Computed values

According to r2SCAN+rVV10, FrNdHgPoTe₂ in Cmcm, orthorhombic has a V/N of 39.8 Å³/atom.
According to r2SCAN, CuGa₂Si₂ in Cmcm, orthorhombic has a V/N of 17.1 Å³/atom.